- pseudomorphic Al0.25Ga0.75N on GaN(0001), Ga atom (bonded to 1 H at 1.83 Å and 4 N at 1.99 to 2.02 Å; bonded to the added H; 1.6 Å into the Al0.25Ga0.75N from the interface at the Ga face (0001) of GaN) at interstitial H (charge -1; 2.3 Å into the Al0.25Ga0.75N from the interface at the Ga face (0001) of GaN) in a stack: hybrid DFT (HSE06) (remark: one small model of the interface; the alloy is an ordered stand-in) gallium partial atomic charge (IAO scheme, ground state) 0.82 e
- Al₂O₃/Al₀.₂₅Ga₀.₇₅N(0001) interface, Ga atom (bonded to 4 N at 1.95 to 1.97 Å; 1.6 Å into the Al0.25Ga0.75N from the interface at the N face (000-1) of Al0.25Ga0.75N) in a stack: hybrid DFT (HSE06) (remark: one small model of the interface; the glass has partly ordered) gallium partial atomic charge (IAO scheme, ground state) 0.83 e